Computed values

1. GaAs, N substitutional on As paired with an As-site vacancy, charge state 0, total spin 1/2, approximate point group C1: PBEsol on HSE06 geometries (remark: this charge is never the stable one) total spin population on the As atoms 0.33 electrons, total spin population on the Ga atoms 0.59 electrons, total spin population on the N atoms 0.07 electrons
2. α-quartz SiO2 [#154], As substitutional on Si paired with a H interstitial, charge state -1, total spin 1/2, approximate point group C1: DD-PBE0 on HSE06 geometries (remark: this charge is never the stable one) total spin population on the As atoms 0.69 electrons, total spin population on the H atoms 0.02 electrons, total spin population on the O atoms 0.28 electrons, total spin population on the Si atoms 0.01 electrons